Task: estimate the HISS result for an O vacancy with an extra NH near the interface between amorphous InGaZnO4 and its amorphous SiO2 overlayer (structural model 2) (in the amorphous SiO2, 1.7 Å away from interface 1) (remark: one site in one model; the same calculation in HSE06 missed its lab check).
Answer: transition level above valence band of amorphous InGaZnO4 (+2/0) 1.10 eV